DFT results

Task: estimate the r²SCAN result for Os3Ir2Cu3 in P-6m2.
Answer: G 140 GPa and tensile modulus 359 GPa